Computed values

According to PET-OMAD-S+D3(BJ) (machine-learned potential), Y₂In₂Se₅S (Cm) has an E_f of -1.16 eV/atom. According to SOGGA11, ScPt₂Si₂ (C2/m) has a cell volume per atom of 16.8 Å³ per atom. At the r2SCAN+rVV10 level, WRuCoNi (Pmmm) shows a mean density of states in a window of roughly ±0.2 eV centred on E_F of 0.593 states/eV per atom, an avg. Fermi velocity v_F of 3.628 10⁵ m/s, a DOS spin polarization near E_F of 20.52 % and a maximum site-projected spin moment of 1.156 μB. According to SOGGA, Hg₂Cd₄SeTe₅ (P3m1) has an E_f of -0.26 eV/atom.